formula, space group, system, functional, surface energy [J/m²]
(101) YbPb surface, #123, slab thickness = 5.5 Å, PBEsol, 0.69
(100) RuPt4Pd3 surface, #139, slab thickness = 7.7 Å, MACE-MPA-0 (machine-learned potential), 1.94